Computed values

P-3m1 HfS2(0001) on P41212 SiO2(101) by r2SCAN+rVV10 with HSE06 band edges -> band offset VBM(HfS2) − VBM(SiO2) 2.82 eV, band offset CBM(HfS2) − CBM(SiO2) -2.89 eV